Formula & Space group & System & Theory & Remark & Smallest-magnitude principal value of the ⁷Li hyperfine tensor [MHz] & A(⁷Li) principal value (middle in magnitude) [MHz] & A(⁷Li) principal value (largest in magnitude) [MHz] \\
\hline
cubic MgO & Fm$\bar{3}$m, cubic & Li$_{Mg}$-Ga$_{Mg}$ complex, charge -1, spin 1/2, about C2v symmetry, nucleus: Li with 6 O at 2.10 to 2.21 Å, part of the defect, 2.9 Å from the atom with the most spin & HSE06 hybrid DFT & this charge is never the stable one & 0.07 & 0.56 & 1.93 \\